Computed values

a-InGaZnO4 functionalized with OH at 6.9 groups/nm², surface Ga atom (bonded to 5 O; 4.4 Å below the adsorbate-free surface's top heavy atom) beside the adsorbed product of the step O-AlMeCl* + H2O → O-AlCl(OH)* + CH4 (earlier: AlMe2Cl monomer binds at O-H and loses Me as CH4), 0.86 nm⁻² coverage; PBEsol ΔSCF on r2SCAN+rVV10 geometries (remark: its lab check passed, but had no case like this; one small patch, and a learned potential made the glass; the surface is metastable, as it has a lower form; its calibration, in a metal, may not carry over; the product may have lower forms); Ga 2p3/2 core-level binding energy (CLBE, from the surface's pre-adsorption vacuum level, aligned to one measured peak) 1121.75 eV